CCSD(T)//PBE0-D3(BJ) gives the gas-phase reaction TeMe(NEtMe) → TeMe + NEtMe (remark: not checked against measurements; spin-orbit coupling is treated only roughly) a bond dissociation energy at 298 K (as an enthalpy) of 175.1 kJ mol⁻¹.
ωB97M-V//PBE0-D3(BJ) predicts that the gas-phase reaction Pd(MeCp)2 → Pd(MeCp) + MeCp (remark: not checked against measurements; unsure, as CCSD(T) disagrees; a ground state's spin is unsure) has a bond dissociation energy at 298 K (as an enthalpy) of 223.4 kJ mol⁻¹, a Gibbs free energy change of the reaction at 298 K and 1 bar of 164 kJ mol⁻¹, a Gibbs free energy change of the reaction at 500 K and 1 bar of 122 kJ mol⁻¹ and a Gibbs free energy change of the reaction at 700 K and 1 bar of 80 kJ mol⁻¹.
PBE0-D3(BJ) predicts that the gas-phase reaction Mo(O)Me4 → Mo(O)Me3 + Me has a bond dissociation energy at 298 K (as an enthalpy) of 130.3 kJ mol⁻¹ and a reaction entropy at 298 K and 1 bar of 180 J/(mol K).
CCSD(T)//PBE0-D3(BJ) gives the gas-phase reaction SnCl3(OEt) → SnCl2(OEt) + Cl a bond dissociation energy at 298 K (as an enthalpy) of 350.6 kJ mol⁻¹.
CCSD(T)//PBE0-D3(BJ) predicts that the gas-phase reaction SeMe(OtBu) → SeMe + OtBu (remark: not checked against measurements) has a bond dissociation energy at 298 K (as an enthalpy) of 231.1 kJ mol⁻¹.
PBE0-D3(BJ) predicts that the gas-phase reaction Li(triaz) → Li + triaz (triaz: 1,3-diisopropyltriazenido) (remark: not checked against measurements) has a bond dissociation energy at 298 K (as an enthalpy) of 342.0 kJ mol⁻¹ and a reaction entropy at 298 K and 1 bar of 132 J/(mol K).
r²SCAN-D4//PBE0-D3(BJ) gives the gas-phase reaction ZnMe(tBu) → ZnMe + tBu (remark: the same calculation in ωB97M-V missed its lab check) a bond dissociation energy at 298 K (as an enthalpy) of 222.5 kJ mol⁻¹.
ωB97M-V//PBE0-D3(BJ) predicts that the gas-phase reaction ZrF4(C2H4) → ZrF4 + C2H4 (remark: not checked against measurements) has a bond dissociation energy at 298 K (as an enthalpy) of 30.9 kJ mol⁻¹, a Gibbs free energy change of the reaction at 298 K and 1 bar of -4 kJ mol⁻¹, a Gibbs free energy change of the reaction at 500 K and 1 bar of -30 kJ mol⁻¹ and a Gibbs free energy change of the reaction at 700 K and 1 bar of -54 kJ mol⁻¹.